Computed values

At the HSE06 hybrid DFT level, cesium tetrafluoroarsenite [P2<sub>1</sub>] shows a calculated band gap of 6.21 eV.

According to r2SCAN meta-GGA, Y<sub>2</sub>RhSi<sub>2</sub> [C2/m] has a calculated band gap of 0.00 eV.

According to HSE06 hybrid DFT, La<sub>3</sub>SbN<sub>2</sub> [C2/m] has a calculated band gap of 0.00 eV.

At the an optimally tuned hybrid with spin-orbit coupling level, perovskite strontium tin oxide [Pnma] shows a calculated band gap of 4.27 eV. In experiments on it, the optical gap is 3.88 eV (orthorhombic, powder, UV-Vis reflectance).